Relaxed structures from a DFT study of an Al vacancy near the interface of SiO2 on the polar faces of Al0.25Ga0.75N

They can include metastable forms and reference structures, such as a clean host or a free molecule. Learned potentials proposed many of the starting structures, and made any amorphous part.

A periodic cell (Al39Ga118H12N150O146Si66, charge -1, net moment 2 μB), relaxed in HSE06:
531
Lattice="11.0371 11.4701 0 -11.9201 11.4701 0 0.8757 -0.6175 24.9292" pbc="T T T"
N -2.984 7.175 0.497
N -9.178 8.838 0.457
N 2.296 8.851 0.461
N -3.41 18.668 0.502
N 3.047 5.632 0.601
N 5.485 8.167 0.621
N -6.853 11.053 0.6
N 4.611 11.095 0.577
N -5.457 16.118 0.576
N -2.067 4.161 0.702
N 0.159 6.45 0.721
N -6.056 7.929 0.7
N -2.524 15.635 0.666
N 2.852 17.191 0.735
N -0.283 17.92 0.716
N 5.802 16.367 0.759
N -1.1 1.142 0.945
N 1.031 3.381 0.874
N -0.718 9.568 0.861
N -3.691 10.308 0.856
N 7.815 10.353 0.865
N -10.035 11.882 0.88
N 1.443 11.894 0.881
N -1.547 12.603 0.946
N -4.688 13.336 0.88
N 6.786 13.385 0.88
N 0.59 14.867 0.861
N -1.158 21.045 0.859
N -7.781 14.153 0.951
N 3.69 14.18 0.965
Ga -1.184 7.717 1.244
Ga -7.387 9.293 1.226
Ga 4.129 9.303 1.224
Ga -1.631 19.195 1.243
Ga -3.446 5.406 1.262
Ga 1.92 7.073 1.29
Ga -4.257 8.503 1.316
Ga 7.18 8.53 1.314
Al -10.423 10.064 1.295
Al 1.063 10.073 1.295
Ga 6.347 11.551 1.333
Ga -8.172 12.308 1.325
Ga 3.314 12.325 1.314
Ga -0.774 16.17 1.337
Ga -3.871 16.928 1.272
Ga 1.475 18.503 1.276
Ga -2.466 2.394 1.418
Ga -0.315 4.701 1.356
Al -1.99 10.854 1.446
Ga -5.124 11.531 1.368
Ga -2.91 13.872 1.403
Ga 2.342 15.447 1.438
Al 4.578 17.641 1.387
Al 0.593 1.65 1.478
Ga 2.796 3.939 1.462
Al 9.494 10.866 1.459
Al 0.153 13.127 1.469
Ga -6.017 14.594 1.522
Ga 5.468 14.641 1.51
N -3.443 5.452 3.25
N -1.205 7.722 3.221
N -7.372 9.226 3.228
N 4.104 9.24 3.232
N 1.103 9.986 3.212
N -3.888 16.923 3.238
N -1.645 19.194 3.222
N 0.665 21.454 3.211
N 0.629 1.643 3.338
N -0.308 4.694 3.299
N 1.969 7.015 3.261
N -4.319 8.482 3.264
N 7.165 8.496 3.268
N -2.036 10.795 3.318
N 9.451 10.801 3.329
N -5.145 11.553 3.314
N 6.332 11.565 3.299
N -8.19 12.327 3.295
N 3.287 12.333 3.292
N 0.185 13.117 3.331
N -2.946 13.879 3.349
N -0.756 16.163 3.285
N 4.564 17.69 3.286
N 1.529 18.485 3.263
N 2.804 3.991 3.377
N 8.534 13.879 3.361
N -6.008 14.67 3.418
N 5.468 14.68 3.422
N 2.363 15.473 3.37
N 5 6.203 3.485
Al 5.412 7.944 3.831
Ga -2.085 4.212 3.93
Al 3.299 5.758 3.914
Ga 0.174 6.486 3.879
Ga -2.963 7.222 3.898
Al -6.055 7.989 3.869
Al 2.398 8.758 3.885
Ga -0.692 9.503 3.863
Ga -3.817 10.271 3.92
Ga 7.652 10.272 3.91
Ga -6.905 11.021 3.924
Ga 4.576 11.014 3.913
Ga -9.967 11.799 3.883
Ga 1.515 11.8 3.876
Ga -1.598 12.598 3.926
Ga 9.883 12.596 3.937
Ga 3.68 14.126 3.948
Ga 0.584 14.912 3.946
Ga -2.539 15.688 3.922
Al 5.879 16.447 3.924
Al -5.633 16.472 3.92
Al 2.819 17.222 3.913
Ga -0.283 17.954 3.874
Ga -3.424 18.701 3.891
Al 1.942 20.229 3.887
Ga -1.14 20.972 3.867
Ga 1.033 3.44 3.956
Ga -4.708 13.346 3.971
Ga 6.766 13.339 3.966
Ga -7.794 14.135 3.959
N 3.2 5.746 5.842
N -6.064 8.027 5.781
N 5.423 8.051 5.79
N 2.402 8.739 5.818
N -0.705 9.514 5.813
N -9.98 11.81 5.829
N 1.497 11.813 5.824
N -5.57 16.419 5.839
N 5.884 16.446 5.82
N 2.792 17.229 5.816
N -3.396 18.716 5.85
N 1.963 20.209 5.815
N -1.144 20.983 5.816
N 0.99 3.441 5.886
N -2.039 4.217 5.878
N 0.179 6.455 5.857
N -2.958 7.247 5.851
N -3.855 10.306 5.877
N 7.626 10.317 5.875
N -6.881 11.007 5.889
N 4.597 11.018 5.887
N -1.602 12.584 5.863
N 9.878 12.585 5.872
N -4.726 13.303 5.907
N 6.749 13.313 5.905
N -7.805 14.118 5.897
N 3.672 14.124 5.889
N 0.554 14.917 5.878
N -2.474 15.685 5.871
N -0.255 17.922 5.851
Ga 5.012 6.249 6.429
Al 1.924 6.981 6.428
Al -7.336 9.254 6.448
Al 4.149 9.256 6.441
Ga 1.059 10.031 6.445
Ga -2.047 10.783 6.442
Ga 9.428 10.782 6.442
Al -0.738 16.167 6.448
Al 1.484 18.453 6.42
Ga 0.616 1.623 6.47
Ga 2.777 3.961 6.46
Al -0.296 4.698 6.452
Ga -3.399 5.465 6.515
Ga -1.177 7.745 6.455
Ga -4.304 8.507 6.495
Ga 7.169 8.51 6.487
Al -5.154 11.556 6.481
Al 6.323 11.558 6.477
Ga -8.22 12.313 6.479
Ga 3.259 12.312 6.473
Ga 0.175 13.094 6.463
Ga -2.938 13.871 6.451
Ga 8.539 13.869 6.454
Ga -6.018 14.657 6.492
Ga 5.455 14.658 6.484
Ga 2.338 15.43 6.451
Ga -3.839 16.933 6.517
Ga 4.57 17.719 6.498
Ga -1.622 19.213 6.452
Ga 0.613 21.502 6.451
N -0.298 4.666 8.338
N 1.923 6.965 8.338
N -0.737 16.137 8.335
N 1.489 18.431 8.326
N 0.648 1.577 8.416
N 2.808 3.913 8.397
N -1.207 7.771 8.403
N -7.3 9.229 8.363
N 4.177 9.236 8.362
N 1.062 10.095 8.414
N -2.042 10.768 8.38
N 9.438 10.768 8.382
N -5.16 11.576 8.379
N 6.318 11.58 8.377
N -8.248 12.352 8.436
N 3.229 12.357 8.433
N 0.205 13.05 8.409
N -2.944 13.856 8.372
N 8.534 13.856 8.375
N -6.055 14.692 8.45
N 5.423 14.699 8.441
N 2.368 15.39 8.388
N -1.643 19.24 8.402
N 0.624 21.563 8.418
N -3.445 5.444 8.469
N 5.064 6.246 8.476
N -4.347 8.481 8.461
N 7.138 8.483 8.461
N -3.879 16.915 8.473
N 4.619 17.716 8.495
Ga 0.112 6.462 8.931
Ga 2.384 8.767 8.902
Al -7.804 14.145 8.937
Al 3.675 14.147 8.933
Ga -0.327 17.932 8.93
Ga 1.94 20.231 8.905
Ga 1.032 3.391 9.031
Ga -2.064 4.165 9.013
Ga 3.288 5.684 9.007
Ga -3.822 10.282 8.993
Ga 7.656 10.281 8.991
Ga -6.917 11.039 9.017
Ga 4.562 11.039 9.013
Al -9.967 11.838 9.035
Al 1.51 11.84 9.029
Ga -1.612 12.573 8.961
Ga 9.866 12.571 8.963
Ga -4.712 13.38 9.017
Ga 6.765 13.379 9.015
Ga 0.59 14.861 9.027
Ga -2.506 15.636 9.012
Ga 2.836 17.153 9.023
Ga -2.967 7.239 9.099
Al -6.056 8.006 9.146
Al 5.423 8.001 9.128
Ga -0.704 9.537 9.062
Al -5.603 16.426 9.119
Al 5.878 16.421 9.132
Ga -3.408 18.711 9.098
Ga -1.147 21.005 9.062
N 2.358 8.692 10.841
N -7.835 14.19 10.776
N 3.644 14.192 10.773
N 1.917 20.158 10.843
N -2.046 4.104 10.925
N 0.152 6.486 10.856
N -3.787 10.29 10.912
N 7.691 10.292 10.911
N -1.622 12.585 10.866
N 9.856 12.586 10.868
N -2.486 15.573 10.925
N -0.287 17.956 10.855
N 0.99 3.308 10.978
N 3.206 5.721 11.001
N -2.946 7.24 11.04
N -6.949 11.018 11.009
N 4.53 11.02 11.007
N -9.934 11.853 10.989
N 1.542 11.853 10.983
N -4.665 13.381 10.967
N 6.812 13.384 10.965
N 0.55 14.778 10.974
N 2.762 17.192 11.009
N -3.386 18.712 11.041
Al 1.878 6.952 11.135
N -6.137 8.076 11.139
N 5.342 8.077 11.132
N -0.656 9.576 11.063
N -5.606 16.4 11.092
N 5.872 16.4 11.095
N -1.098 21.046 11.064
Al 1.433 18.421 11.155
Al 0.545 1.539 11.544
Ga -0.281 4.672 11.514
Ga -10.312 10.045 11.539
Ga 1.169 10.045 11.538
Ga -2.047 10.831 11.521
Ga 9.429 10.831 11.522
Ga -5.128 11.582 11.511
Ga 6.35 11.582 11.51
Ga -8.126 12.461 11.469
Ga 3.35 12.459 11.459
Al 0.104 13.009 11.541
Al -2.899 13.837 11.541
Al 8.579 13.837 11.54
Ga -0.723 16.142 11.513
Ga 2.748 3.894 11.638
Al 3.942 9.329 11.647
Ga 5.38 14.549 11.573
Ga -6.099 14.551 11.568
Ga 2.305 15.359 11.641
Ga -3.318 5.405 11.658
Ga -1.147 7.735 11.728
Ga -4.26 8.54 11.674
Ga 7.215 8.541 11.671
Al -7.538 9.33 11.652
Ga -3.761 16.875 11.654
Ga -1.591 19.206 11.728
Ga 4.971 6.217 11.785
Ga 4.531 17.685 11.793
O -6.829 13.472 13.033
O 4.652 13.481 13.036
O -8.772 9.705 13.108
O 2.708 9.706 13.109
O 0.234 0.947 13.16
H 2.801 3.786 13.163
H -0.945 7.852 13.247
O -0.206 12.418 13.157
O -2.604 13.603 13.232
O 8.874 13.605 13.232
H 2.359 15.252 13.165
O -0.538 16.614 13.25
H -1.374 19.32 13.246
O -0.102 5.143 13.251
O -4.985 11.395 13.28
O 6.494 11.401 13.28
O -2.787 5.257 13.376
O -3.948 8.918 13.441
O 7.526 8.922 13.439
O -3.224 16.724 13.372
O 4.976 6.065 13.618
O 4.538 17.525 13.623
O -2.395 11.042 13.716
O 9.081 11.044 13.717
Si -1.62 12.551 13.936
Si 9.856 12.552 13.937
Si -3.976 10.41 14.023
Si 7.499 10.412 14.024
Si -1.399 5.236 14.183
Si -1.837 16.704 14.182
Si -6.706 13.745 14.641
Si 4.777 13.748 14.644
O 3.285 7.697 14.691
Si -8.465 9.268 14.689
Si 3.014 9.275 14.693
O 2.844 19.159 14.678
O -5.537 14.887 14.792
O 5.945 14.892 14.794
O -7.09 10.05 14.936
O 4.387 10.06 14.94
Si 4.151 6.352 14.969
Si 3.71 17.816 14.971
O -8.182 14.175 15.149
O -1.311 4.002 15.218
O 3.011 5.218 15.233
O -1.387 6.545 15.173
O 3.3 14.175 15.152
O -1.747 15.468 15.215
O 2.569 16.685 15.237
O -1.828 18.012 15.175
O -0.844 1.458 15.47
O -4.547 10.477 15.547
O 6.929 10.478 15.548
O -1.282 12.925 15.47
O -6.298 12.487 15.556
O 5.188 12.493 15.56
O 1.163 3.228 15.675
O 0.725 14.694 15.684
Si 2.696 3.742 15.814
O -9.606 9.538 15.805
O 1.876 9.554 15.812
Si 2.257 15.208 15.822
O -3.718 5.577 15.909
Si -6.089 10.92 15.854
Si 5.389 10.925 15.862
O -4.16 17.042 15.905
Si -0.402 2.946 15.997
Si -0.841 14.414 15.998
Si -4.789 15.53 16.084
Si 6.693 15.534 16.086
O -6.416 6.547 16.338
O 5.065 6.546 16.336
Si -2.525 6.656 16.295
Si -2.969 18.123 16.294
O 8.636 8.247 16.529
O -2.836 8.251 16.534
O -0.56 9.649 16.656
O -3.767 14.466 16.74
O 7.713 14.469 16.744
O -1.007 21.109 16.651
Si 0.97 9.396 17.163
O -5.972 15.718 17.177
O 5.508 15.72 17.178
Si 0.523 20.847 17.154
O 2.973 3.789 17.383
Si -2.005 9.381 17.361
Si 9.467 9.377 17.357
O -6.547 10.572 17.354
O 4.927 10.581 17.362
O 2.539 15.257 17.39
O -0.839 3.043 17.565
O -2.875 10.725 17.641
O 8.605 10.726 17.638
O -1.284 14.51 17.565
Si 5.603 5.747 17.676
O -2.002 6.167 17.747
Si 5.16 17.218 17.677
O -2.448 17.635 17.747
O 1.086 7.943 17.92
O 0.634 19.394 17.911
Si -2.39 2.953 18.077
Si -2.835 14.423 18.074
O -10.041 10.522 18.218
O 1.434 10.545 18.228
O -4.548 6.265 18.504
O 6.93 6.263 18.504
Si 3.131 4.606 18.744
O 4.393 5.625 18.729
O 3.954 17.096 18.734
Si 2.694 16.073 18.752
Si -3.035 5.765 18.928
O -1.598 8.906 18.857
Si -6.533 11.01 18.907
Si 4.948 11.014 18.919
O -3.025 13.046 18.873
O 8.46 13.045 18.873
Si -3.478 17.235 18.932
O -2.049 20.367 18.852
O 1.831 5.54 18.97
Si -3.442 11.5 18.971
Si 8.041 11.499 18.97
O 1.394 17.007 18.974
O -2.875 4.153 19.067
O -7.429 12.354 19.096
O 4.057 12.358 19.116
O -3.322 15.621 19.064
O -5.013 11.406 19.197
O 6.471 11.406 19.196
Si 1.393 7.066 19.278
Si 0.943 18.529 19.276
Si -10.232 11.084 19.74
O 3.391 3.42 19.798
O -7.023 9.724 19.783
O 4.456 9.729 19.795
Si 1.253 11.091 19.759
O 2.953 14.892 19.808
O 2.096 1.166 19.926
O 2.627 7.799 20.013
O 1.679 12.635 19.977
O 2.169 19.282 20.006
Si -8.343 13.309 20.053
Si 3.16 13.317 20.086
Si -1.513 9.837 20.189
Si 9.961 9.826 20.185
O -0.28 10.867 20.176
O 11.197 10.853 20.161
O -2.557 6.486 20.285
O 0.11 6.891 20.273
O -2.808 10.779 20.275
O 8.673 10.776 20.274
O -2.995 17.946 20.292
O -0.334 18.348 20.275
Si -8.204 9.103 20.713
Si 3.28 9.096 20.724
O 2.143 10.241 20.797
O -9.326 10.264 20.791
Si -1.282 7.122 21.06
Si -1.722 18.583 21.07
O -1.423 8.714 21.325
O -1.855 20.177 21.319
O -7.607 13.324 21.483
O 3.929 13.366 21.498
O -6.153 11.178 22.095
O 5.352 11.221 22.11
O -7.841 8.655 22.236
O 3.633 8.654 22.248
O -1.379 6.46 22.565
Si -6.693 12.6 22.574
Si 4.823 12.635 22.61
O -1.808 17.939 22.581
O 6.187 8.606 22.99
O 5.392 4.222 23.172
O -5.327 8.631 23.175
O -3.104 15.523 23.244
O 4.926 15.685 23.245
O 0.022 4.296 23.309
O 2.792 4.752 23.289
O 1.558 7.33 23.269
O -5.493 13.395 23.306
O -0.418 15.742 23.282
O 1.128 18.782 23.257
O -1.253 1.942 23.389
O -2.679 4.128 23.411
O -4.079 6.255 23.408
O -1.689 13.372 23.388
O 6.012 13.432 23.372
O 2.326 16.179 23.358
O -4.487 17.731 23.436
O 1.559 0.881 23.523
Ga 6.034 10.307 23.504
Ga -5.454 10.368 23.539
O 1.116 12.348 23.52
O 4.721 6.649 23.589
O -2.742 8.322 23.577
Si 2.711 8.388 23.576
O 8.772 8.359 23.575
O -1.136 10.338 23.648
O 10.345 10.375 23.621
O -3.71 10.892 23.58
O 7.759 10.906 23.605
Ga -4.862 15.154 23.583
O 4.236 18.091 23.562
Si 2.268 19.849 23.559
Ga 1.217 5.588 23.703
Si -2.52 6.735 23.686
O -9.454 9.865 23.681
O 2.032 9.879 23.684
O -7.789 12.122 23.74
O 3.688 12.16 23.742
Ga 6.589 15.199 23.739
Ga 0.758 17.042 23.692
Si -2.952 18.248 23.699
Si -1.25 3.48 23.818
Si 4.259 5.119 23.781
Si -1.699 14.925 23.768
Ga -0.189 0.607 23.896
Si -5.324 7.234 23.855
Si 6.204 7.298 23.876
Ga -0.622 12.049 23.898
Si 3.771 16.554 23.864
Si -2.608 9.845 24.017
Si 8.882 9.877 24.033
Si -9.197 11.414 24.053
Si 2.294 11.427 24.054
H 1.941 2.74 24.781
H 0.106 9.047 24.771
H -3.855 12.699 24.787
H 7.618 12.735 24.786
H 1.497 14.225 24.767
H -0.345 20.531 24.77
H -6.815 13.583 24.868
H 4.656 13.597 24.882
